Simulation summary

transition-state theory on optB88-vdW//r²SCAN+rVV10 run on clean tungsten (110) surface, reaction Ta(NtBu)(NMe2)3 → Ta(NtBu)(NMe2)2* + NMe2* (Ta(NtBu)(NMe2)3 = (tert-butylimido)tris(dimethylamido)tantalum) at a full inhibitor layer of aniline (bound by aniline → C6H6N* + ½ H2; 2.7 per nm²), 1.48 nm² surface unit cell, gas-phase pressure of 10 Pa (remark: not checked against measurements; the inhibitors move aside, over an unknown barrier; the product can fall back, so it assumes a further step that takes 1 s; with estimated vibrations) finished: log10 of the site-normalised net rate (s⁻¹) at 150 °C, parallel reactions not considered = -14.5, log10 of the site-normalised net rate (s⁻¹) at 250 °C, parallel reactions not considered = -15.3, log10 of the site-normalised net rate (s⁻¹) at 350 °C, parallel reactions not considered = -15.9
optB88-vdW//r²SCAN+rVV10 run on Si(100)-(2×1) surface with one NH2 and one H per dimer and all NH2 groups aligned on one side of the row, reaction Si-H* + MoCl5 → Si-Cl* + MoHCl4 at a full inhibitor layer of butanethiol (bound by BuSH + NH2* → C4H9S* + NH3; 3.4 per nm²), less one molecule per cell,, cell footprint 1.18 nm² (remark: not checked against measurements; an electron may have moved between the precursor and the surface) finished: ETS relative to the separated reactants = -0.41 eV, reaction barrier from the adsorbed state = 0.98 eV, change in transition-state energy on inhibition, inhibited minus uninhibited, most favourable site on each surface = 0.30 eV
transition-state theory on rev-vdW-DF2//r²SCAN+rVV10 run on clean distorted cubic-phase TaN(100), MoO2Cl2 adsorbed on a full inhibitor layer of acetic acid (bound by AcOH → C2H3O2* + ½ H2; 5.2 per nm²), less one molecule per cell,, 1.54 nm² surface unit cell, gas-phase pressure of 10 Pa (remark: not checked against measurements; its electronic state is in doubt; the ideal slab's distortion is peculiar to this cell; with estimated vibrations) finished: log10 of the equilibrium fractional coverage by the intact molecule at 400 °C, ignoring reactions = 0.0
optB88-vdW//r²SCAN+rVV10 run on disordered RuO2 adlayer on Ru(0001) with surface OH coverage of 3.8 per nm² (model of native RuOx on Ru), reaction O-H* + Hf(NMe2)4 → O-Hf(NMe2)3* + HNMe2 (Hf(NMe2)4 = tetrakis(dimethylamido)hafnium) at a full inhibitor layer of pyridine (bound by pyridine → pyridine*; 1.9 per nm²), less one molecule per cell,, cell footprint 1.57 nm² (remark: not checked against measurements; its electronic state is in doubt; one patch of a glass that a learned potential made) finished: ΔEr for forming the adsorbed products from the non-interacting reactants = -3.09 eV, net reaction energy with reactants and products at infinite separation = -2.67 eV
r²SCAN+rVV10 run on clean ruthenium (0001) surface, reaction Ru(tmm)(CO)3 → C7H5O3Ru* + H* (by C-H scission; Ru(tmm)(CO)3 = tricarbonyl(trimethylenemethane)ruthenium) at a full inhibitor layer of p-toluidine (bound by toluidine → C7H8N* + ½ H2; 1.9 per nm²), cell footprint 1.57 nm² (remark: not checked against measurements; the inhibitors move aside, over an unknown barrier) finished: ETS relative to the separated reactants = 0.73 eV, reaction barrier from the adsorbed state = 1.33 eV, change in transition-state energy on inhibition, inhibited minus uninhibited, most favourable site on each surface = 4.36 eV
transition-state theory on optB88-vdW//r²SCAN+rVV10 run on amorphous HfO2 film surface with an areal OH density of 6.7/nm², reaction C5H9O2* + H2O → tBuCOOH + OH* at a full inhibitor layer of pivalic acid (bound by tBuCOOH + OH* → C5H9O2* + H2O; 3.3 per nm²), 1.19 nm² surface unit cell, gas-phase pressure of 10 Pa (remark: r2SCAN+rVV10 missed its lab check on layers' densities and losses; a higher saddle may lie on the way; includes a rearrangement of the surface; one patch of a glass that a learned potential made) finished: log10 of the site-normalised net rate (s⁻¹) at 150 °C, parallel reactions not considered = -4.4, log10 of the site-normalised net rate (s⁻¹) at 250 °C, parallel reactions not considered = -2.3, log10 of the site-normalised net rate (s⁻¹) at 350 °C, parallel reactions not considered = -1.2, log10 of the site-normalised net rate (s⁻¹) at 450 °C, parallel reactions not considered = -0.8
r²SCAN+rVV10 run on 4H-SiC(0001) surface with one OH group bonded to each topmost Si, reaction Mo(PhEt)2 → Mo(PhEt)* + PhEt (Mo(PhEt)2 = bis(ethylbenzene)molybdenum), cell footprint 0.98 nm² (remark: not checked against measurements; on the hexagonally stacked one of this polytype's two terraces) finished: net reaction energy with reactants and products at infinite separation = 1.10 eV
transition-state theory on optB88-vdW//r²SCAN+rVV10 run on clean TiN (100) facet, reaction [C5H8N]* + Ru(tmm)(CO)3 → [C5H8N]Ru(tmm)(CO)2* + CO (Ru(tmm)(CO)3 = tricarbonyl(trimethylenemethane)ruthenium) at a full inhibitor layer of pentanenitrile (bound by BuCN → C5H8N* + ½ H2; 2.8 per nm²), 1.78 nm² surface unit cell, gas-phase pressure of 10 Pa (remark: not checked against measurements; with estimated vibrations) finished: lg(k_rev/s⁻¹), T = 250 °C = 10.1, log10 of the fraction of impinging molecules that react at 250 °C = -14.3
r²SCAN+rVV10 run on clean (001) surface of C54-type TiSi2, reaction [C2H3O2]* + Hf(NMe2)4 → NMe2* + [C2H3O2]Hf(NMe2)3* (Hf(NMe2)4 = tetrakis(dimethylamido)hafnium) at a full inhibitor layer of acetic acid (bound by AcOH → C2H3O2* + H*; 3.2 per nm²), cell footprint 1.57 nm² (remark: not checked against measurements; the slab has a lower form) finished: ΔEr for forming the adsorbed products from the non-interacting reactants = -0.47 eV
transition-state theory on optB88-vdW//r²SCAN+rVV10 run on amorphous SiO2 film surface with an areal OH density of 4.1/nm², hydridodimethylaluminium adsorbed on a full inhibitor layer of (dimethylamino)trimethylsilane (bound by SiMe3(NMe2) + H* → SiC3H9* + C2H7N; 2.8 per nm²), less one molecule per cell,, cell footprint 1.45 nm² (remark: not checked against measurements; one patch of a glass that a learned potential made; the slab has a lower form; with estimated vibrations) finished: Arrhenius E_des for intact molecular desorption at 250 °C = 0.95 eV, log10(k_des/s⁻¹) for molecular desorption at 150 °C = 7.6, log10(k_des/s⁻¹) for molecular desorption at 250 °C = 9.8, log10(k_des/s⁻¹) for molecular desorption at 350 °C = 11.2
rev-vdW-DF2//r²SCAN+rVV10 run on clean copper (111) surface, reaction [C8H18O3P]* + Ru(tmm)(CO)3 → [C8H18O3P]Ru(tmm)(CO)2* + CO (Ru(tmm)(CO)3 = tricarbonyl(trimethylenemethane)ruthenium) at a full inhibitor layer of octylphosphonic acid (bound by OctPO3H2 → PC8H18O3* + ½ H2; 5.4 per nm²), cell footprint 1.48 nm² (remark: not checked against measurements; an inhibitor lifts off the surface, over an unknown barrier; from a constrained structure, not a true saddle) finished: ETS relative to the separated reactants = 6.36 eV, reaction barrier from the adsorbed state = 6.63 eV
r²SCAN+rVV10 run on clean molybdenum (110) surface, inhibitor layer of benzenethiol (bound by PhSH → C6H5S* + ½ H2), cell footprint 1.54 nm² (remark: this method missed its lab check on layers' densities and losses) finished: differential adsorption reaction energy per molecule, 0 → 0.7 molecules/nm² (negative = exothermic) = -4.97 eV
r²SCAN+rVV10 run on wurtzite CoO(0001) with 5.7 bridging OH per nm² (a model of native cobalt oxide), reaction [C2H5O]* + Hf(NMe2)4 → NMe2* + [C2H5O]Hf(NMe2)3 (Hf(NMe2)4 = tetrakis(dimethylamido)hafnium) at a full inhibitor layer of ethanol (bound by EtOH + OH* → C2H5O* + H2O; 5.7 per nm²), less one molecule per cell,, cell footprint 1.40 nm² (remark: not checked against measurements; in the adsorbed product the ligand only bridges to the surface; other bonds change too) finished: ΔEr for forming the adsorbed products from the non-interacting reactants = -0.49 eV
HSE06-D3(BJ)//r²SCAN+rVV10 run on amorphous Si3N4 with 4.3 NH2 and 4.3 NH per nm², bis(ethylcyclopentadienyl)ruthenium adsorbed on a full inhibitor layer of 1,2-ethanedithiol (bound by ethanedithiol + NH2* → C2H5S2* + NH3; 3.4 per nm²), 1.16 nm² cell (remark: not checked against measurements; crowded by its periodic images; one patch of a glass that a learned potential made; the reference layer relaxed to a lower form; the slab has a lower form) finished: ΔE_ads for the molecularly adsorbed state (negative = stable) = -0.81 eV
RPBE//r²SCAN+rVV10 run on clean tantalum (110) surface, MoF6 adsorbed, cell footprint 1.23 nm² (remark: not checked against measurements; the adsorbed molecule has a nearly broken bond) finished: ΔE_ads for the molecularly adsorbed state (negative = stable) = -2.21 eV
transition-state theory on r²SCAN+rVV10 run on model native oxide of Mo: a-MoO3, 4.1 OH nm⁻², reaction MoCp2H2 → MoH(C5H5)2* + H* (MoCp2H2 = bis(cyclopentadienyl)dihydridomolybdenum), 1.46 nm² surface unit cell, gas-phase pressure of 10 Pa (remark: this method missed its lab check on sticking probabilities; one patch of a glass that a learned potential made; the path was followed in a higher electronic state; the product can fall back, so it assumes a further step that takes 1 s) finished: log10 of the site-normalised net rate (s⁻¹) at 150 °C, parallel reactions not considered = -14.2, log10 of the site-normalised net rate (s⁻¹) at 250 °C, parallel reactions not considered = -11.5, log10 of the site-normalised net rate (s⁻¹) at 350 °C, parallel reactions not considered = -9.7, log10 of the site-normalised net rate (s⁻¹) at 450 °C, parallel reactions not considered = -9.5
transition-state theory on ωB97M-V//r²SCAN+rVV10 run on OH-terminated hexagonal La2O3(0001) at a coverage of 10.0 OH nm⁻², reaction Ru(tmm)(CO)3 → RuC7H6O3* (in which the surface's O-H bond parts; Ru(tmm)(CO)3 = tricarbonyl(trimethylenemethane)ruthenium), 1.20 nm² surface unit cell, gas-phase pressure of 10 Pa (remark: r2SCAN+rVV10 missed its lab check on sticking probabilities; includes a rearrangement of the surface; the product can fall back, so it assumes a further step that takes 1 s; the slab has a lower form; the surface has many forms, and lower ones may exist) finished: log10 of the site-normalised net rate (s⁻¹) at 150 °C, parallel reactions not considered = -3.9, log10 of the site-normalised net rate (s⁻¹) at 250 °C, parallel reactions not considered = -6.0, log10 of the site-normalised net rate (s⁻¹) at 350 °C, parallel reactions not considered = -7.5, log10 of the site-normalised net rate (s⁻¹) at 450 °C, parallel reactions not considered = -8.5
r²SCAN+rVV10 run on unpassivated (111)-oriented CoSi2 with a terminal Si-Co-Si trilayer, reaction aniline → NHPh* + H* (by N-H scission), cell footprint 1.10 nm² finished: QTAIM charge of the reacting Co atom at the transition state = -1.08 e, QTAIM charge of the reacting N atom at the transition state = -1.42 e, QTAIM charge of the reacting H atom at the transition state = 0.14 e
transition-state theory on r²SCAN+rVV10 run on amorphous TiO2 film surface with an areal OH density of 4.1/nm², reaction O-[C5H13O2Si]* + HfCl4 → O-HfCl3* + [C5H13O2Si]Cl* at a full inhibitor layer of trimethoxy(propyl)silane (bound by Si(nPr)(OMe)3 + H* → SiC5H13O2* + CH4O; 2.0 per nm²), 1.46 nm² surface unit cell, gas-phase pressure of 10 Pa (remark: not checked against measurements; from a constrained structure, not a true saddle; one patch of a glass that a learned potential made; the product can fall back, so it assumes a further step that takes 1 s; the top may be a constrained point on the way into the layer; with estimated vibrations) finished: log10 of the site-normalised net rate (s⁻¹) at 250 °C, parallel reactions not considered = -9.0, log10 of the site-normalised net rate (s⁻¹) at 350 °C, parallel reactions not considered = -9.1
r²SCAN+rVV10 run on amorphous WO3 with 4.1 OH per nm² (a model of tungsten's native oxide), carrying the product of O-H* + Ru(tmm)(CO)3 → O-Ru(CO)3(tmm·H)*, H2 adsorbed, cell footprint 1.46 nm² (remark: one patch of a glass that a learned potential made) finished: adsorption-induced change in cell dipole moment, positive with the positive end outward = 0.01 e Å, ZPVE contribution to the adsorption energy = 0.06 eV